Within r2SCAN meta-GGA, CaRh2GeSi [P4/nmm, #129] is found to have a mean Bader charge on calcium atoms of 1.43 e, a mean Bader charge on rhodium atoms of -1.06 e, a mean Bader charge on germanium atoms of 0.10 e and a mean Bader charge on silicon atoms of 0.58 e.

Within r2SCAN meta-GGA, Ta2Rh5Al [Pbam, #55] is found to have an optical absorption per unit volume of a small spherical particle in water between 400 and 700 nm of 6.7 μm²/μm³ and an optical absorption per unit volume of a small spherical particle in water between 700 and 1350 nm of 2.9 μm²/μm³.

Within r2SCAN meta-GGA, Hf3GeN [Cmcm] (remark: metallic, and in good metals electrons carry most of the heat) is found to have a Wiedemann–Franz electronic thermal conductivity at 300 K of 21 W/m·K, a bulk/shear modulus ratio of 1.77, a v_l of 4.98 km/s, a transverse speed of sound of 2.83 km/s, a Debye sound velocity v_D of 3.14 km/s, a Θ_D of 370 K and a minimum lattice contribution to the thermal conductivity of 0.93 W/m·K.

Within r2SCAN+rVV10, Rb2GdCl5 [Pnma, #62] is found to have a centre of gravity of the occupied Cl 3p states with respect to the top of the valence band of -1.07 eV.

Ti4CuAu3 [P4mm, #99] was studied in r2SCAN meta-GGA, where its ε_2^inter(3 eV) equals 18 and its ε_2^inter(5 eV) equals 11.

Within r2SCAN meta-GGA, Ba2Pt3ZnSi4 [P-4m2, #115] is found to have an unscreened free-carrier plasma energy ħω_p of 4.50 eV, a minimum unscreened ħω_p over polarizations of 3.26 eV, a lowest plasmon excitation energy of 12.51 eV, a quasi-static Q_LSPR (−ε_1/ε_2) at 633 nm of 0.33, a percentage of solar radiation absorbed by an opaque slab of 41 % and a visible light transmittance of a 10 nm film of 34 %.

Within r2SCAN+rVV10, RbAgSe [P6_3/mmc, #194] is found to have a pressure coefficient of the band gap dE_g/dP of 63.8 meV/GPa, a calculated band gap volume deformation potential of -1.88 eV, a calculated volume deformation potential of the minimum direct band gap of -1.88 eV and a K of 29.5 GPa.

TiAsTe4 [C2/m, #12] was studied in r2SCAN+rVV10, where its shear modulus equals 16.7 GPa, its elastic modulus equals 43.5 GPa, its Poisson's ratio equals 0.30, its density equals 6.25 g/cm^3, its K equals 33.5 GPa and its A^U equals 2.4.

Within r2SCAN+rVV10, Rb3Ce3GeS8 [R-3m, #166] is found to have a formation energy of -1.71 eV atom⁻¹.

Within HSE06 hybrid DFT, Y4Al4O11 [Pm, #6] is found to have a calculated lowest direct bandgap of 2.89 eV and a calculated E_gap with SO coupling of 2.81 eV.

Within r2SCAN meta-GGA, the 121Sb Mössbauer spectrum of Ra2GdSbO6 [Fm-3m, #225] is found to have an isomer shift at Sb nuclei (InSb standard) of 8.07 mm/s and a Sb quadrupole coupling constant of 0.00 mm/s.

Within r2SCAN+rVV10, Ca4P2Te [I-42d, #122] is found to have a pressure coefficient of the band gap dE_g/dP of -28.1 meV/GPa, a calculated band gap volume deformation potential of 1.35 eV, a calculated volume deformation potential of the minimum direct band gap of 1.55 eV and a K of 48.3 GPa.

Within r2SCAN+U, NASICON-type MnTi4(PO4)6 is found to have an O 2p PDOS per atom integrated over occupied states of 5.0 and a centre of gravity of the occupied O 2p states with respect to the top of the valence band of -3.16 eV.

Within r2SCAN meta-GGA, Fr2EuF4 [I4/mmm, #139] is found to have a magnetization M of 0.99 μB/atom.

Within r2SCAN meta-GGA, Ba2Mg4InSi3 [P-4m2] is found to have an unscreened free-carrier plasma energy ħω_p of 3.57 eV, a minimum unscreened ħω_p over polarizations of 0.80 eV, a lowest plasmon excitation energy of 11.61 eV, a percentage of solar radiation absorbed by an opaque slab of 52 %, a visible light transmittance of a 10 nm film of 27 % and a spectral width of the hyperbolic regime of 0.49 eV.

Within r2SCAN meta-GGA, Au2GeSb [Pmmn, #59] is found to have a shortest Au–Ge bond length of 2.69 Å and a shortest Au–Sb bond length of 2.88 Å.